Calculated properties

Task: estimate the r2SCAN result for a monoclinic CaZnAs(0 1 0) slab (C2/m) (film 6.3 angstroms in thickness).
Answer: E_vac − E_CBM 3.16 eV

Q: What does r2SCAN give for the (0 1 0) surface of orthorhombic Sr2CeO4 (distrontium cerate) (Pbam) (film 5.1 angstroms in thickness)?
A: The γ_surf is 1.00 J/m^2.

Q: What does r2SCAN give for the neutral platinum vacancy (VPt) in tetragonal Y2PtNiC (P4/mmm) (simulation box of 30 atoms)?
A: The average outward displacement of the defect's nearest neighbors is 0.041 Å and the maximum host-atom displacement is 0.043 Å.

Task: estimate the PBEsol result for substitutional gallium on the gold site (GaAu) in cubic Au12Ge (Im-3) (sublattice concentration 1/24).
Answer: DOS within ~0.4 eV of EF 0.324 states/eV per atom